Computed values

Formula	Case	Theory	Remark	Result
α-cristobalite SiO2(101) with 4.9 single silanols per nm²	band of the antisymmetric Hf-Cl stretch of Cl bonded to Hf (one mode per cell) at the reacting site before the step O-HfCl3* + tBuOH → O-HfCl2(OtBu)* + HCl (earlier: HfCl4 binds at O-H and loses Cl as HCl), 1.6 nm² cell	DFT (PBEsol)	not checked against measurements; less sure, as it couples to atoms that were held; rough, from few k-points	infrared intensity per cell, sum of the two in-plane polarizations 140 km/mol
otherwise H-covered Si(111)	band of the antisymmetric deformation of SiH3 bonded to Si (2 modes per cell) at the reacting site after the step Si2H6(g) → Si2H5* + H* (at two neighbouring top atoms (bare Si and bare Si)), 1.2 nm² cell	rev-vdW-DF2	not checked against measurements; the product may have lower forms	IR intensity per cell with the field normal to the surface 40 km/mol
Ru(0001) with no preadsorbed species	band of the C-C stretch of CH bonded to two C and Ru (mixed with the bend of CH bonded to two C and Ru; the 2nd highest in wavenumber of 4 such; one mode per cell) at the reacting site after the step C5H5* → C5H4* + H* (earlier: Cp is adsorbed alone), 1.0 nm² supercell	DFT (PBEsol)	not checked against measurements; the product may have lower forms	IR intensity per cell with the field normal to the surface 0.0 km/mol
(0001) surface of β-Si3N4 bearing 6.0 NH2 and 6.0 NH per square nanometer	band of the scissor of NH2 bonded to Hf and Si (one mode per cell) at the reacting site after the step N-Hf(NH2)(NMe2)2* + NH3 → N-Hf(NH2)2(NMe2)* + HNMe2 (earlier: Hf(NMe2)4 binds at N-H and loses NMe2 as HNMe2, then NH3 replaces the grafted group's NMe2 with NH2, releasing HNMe2), 1.5 nm² supercell	DFT (PBEsol)	not checked against measurements; another conformer than in r2SCAN+rVV10; the product may have lower forms	IR intensity per cell with the field normal to the surface 4.6 km/mol
amorphous InGaZnO4 with a surface OH density of 6.9 nm⁻²	band of the O-H stretch of weakly hydrogen-bonded OH bonded to Ga (one mode per cell) at the reacting site before the step O-H* + O-AlMe2* → (O)2AlMe* + CH4 (earlier: AlMe3 monomer binds at O-H and loses Me as CH4), 1.2 nm² supercell	rev-vdW-DF2	not checked against measurements; one small patch, and a learned potential made the glass	IR intensity per cell with the field normal to the surface 15 km/mol
hydroxylated (-111)-oriented monoclinic HfO2 surface with 2.3 × 10¹⁴ terminal and 2.3 × 10¹⁴ bridging OH per cm²	band of the bend of OH bonded to two Hf (mixed with the Hf-O stretch of OH bonded to two Hf; the lower in wavenumber of 2 such; one mode per cell) at the reacting site before the step O-HfCl3* + H2O → O-HfCl2(OH)* + HCl (earlier: HfCl4 binds at O-H and loses Cl as HCl), 1.3 nm² supercell	DFT (PBEsol)	not checked against measurements; rough, from few k-points	infrared intensity per cell, sum of the two in-plane polarizations 100 km/mol